DFT results

- N9ScTi6 in R-3: DFT (r2SCAN) formation energy from the elements -1.7 eV per atom
- O7Sb2Sr2 in Imma: DFT (r2SCAN) formation energy from the elements -2.3 eV per atom
- Nb2IrB3 in P-3m1: DFT (r2SCAN) formation energy from the elements -0.6 eV per atom
- IrMgTaZn in F-43m: DFT (r2SCAN) formation energy from the elements -0.4 eV per atom
- C3NTi4 in R-3m: DFT (r2SCAN) formation energy from the elements -1.2 eV per atom
- Cu2HgSiO4 in I-42m: r2SCAN+rVV10 formation energy from the elements -1.3 eV per atom
- IrLiO2 in R-3m: DFT (r2SCAN) formation energy from the elements -1.2 eV per atom
- AsGaMg31Se31 in R3m: HSEsol formation energy from the elements -1.4 eV per atom